[DFT-HSE06] Ca2Br7Cl in P1: theoretical VBM–CBM gap = 2.9 eV
[DFT-HSE06] rhombohedral Tl₂FBr in #166, with the lattice vectors of Cs₂FBr: theoretical VBM–CBM gap = 3.4 eV
[DD-RSH-CAM] monoclinic CsNaMgO₂ in #15: theoretical VBM–CBM gap = 6.5 eV
[HSE03] monoclinic MgZn₅S₂Se₄ in #8, under uniaxial strain of -1.5% in the [001] direction: theoretical VBM–CBM gap = 2.6 eV
[WC] RuPdAl2 in P4/mmm: theoretical VBM–CBM gap = 0.0 eV
[DFT-PBEsol] orthorhombic Sc₂TiN₂ in #71: theoretical VBM–CBM gap = 0.0 eV
[r²SCAN+SOC] rhombohedral LaCuGa₂ in #166: theoretical VBM–CBM gap = 0.0 eV
[DFT-PBEsol] alpha-BiFeO₃, -1.5% [0001] uniaxial strain, lateral dimensions fixed: theoretical VBM–CBM gap = 0.8 eV